Calculated properties

| Formula | Symmetry | System | Method | Remark | Formation energy [eV] |
|---|---|---|---|---|---|
| Ge2SbScTe5 | P3m1 | neutral interstitial H atom, 36-atom simulation cell, with respect to the elemental phases | SevenNet-l3i5 (machine-learned potential) | doubtful: it includes the strain energy of another functional's geometry | 0.8 |
| PtSe8Sn3 | P2/m | neutral Pt interstitial, 24-atom simulation cell, with respect to the elemental phases | optB88-vdW | - | 0.9 |
| Ga3InSSe3 | P3m1 | neutral vacancy on the Se sublattice (site 3 of 3), 32-atom simulation cell, with respect to the elemental phases | MACE-MPA-0+D3(BJ) (machine-learned potential) | - | 2.9 |
| In4PAs3 | R3m | neutral In vacancy (site 4 of 4), 32-atom cell, from the pure elements | r2SCAN | doubtful | 3.8 |
| Be3O4Sr | P-62c | neutral vacancy on the O sublattice (5-fold site), 48-atom simulation cell, with respect to the elemental phases | SevenNet-l3i5 (machine-learned potential) | - | 6.7 |
| InLa6Mg | Cm | neutral La interstitial, 24-atom simulation cell, with respect to the elemental phases | r2SCAN | doubtful: it includes the strain energy of another functional's geometry | 1.2 |
| AlGaO3 | P1 | neutral vacancy on the O sublattice (site 5 of 6), 30-atom simulation cell, with respect to the elemental phases | LDA | doubtful: it includes the strain energy of another functional's geometry | 5.3 |
| ZnS | Cm | neutral S vacancy (site 4 of 7), 42-atom cell, Zn-rich | WC | doubtful: it includes the strain energy of another functional's geometry | 2.1 |
| AsFeSb | Pmn21 | neutral vacancy on the Fe sublattice, 24-atom simulation cell, with respect to the elemental phases | r2SCAN | doubtful: it includes the strain energy of another functional's geometry | 1.4 |
| Ga2ScN3 | P63mc | neutral F interstitial, 48-atom cell, from the pure elements | PBE | - | -0.9 |
| Bi4CaCdO12 | Pm | neutral vacancy on the O sublattice (site 6 of 8), 36-atom simulation cell, with respect to the elemental phases | r2SCAN | doubtful: it includes the strain energy of another functional's geometry | 1.2 |
| alpha-elemental boron | R-3m | neutral lattice vacancy (6-fold site), 48-atom simulation cell, with respect to the elemental phases | r2SCAN | - | 4.6 |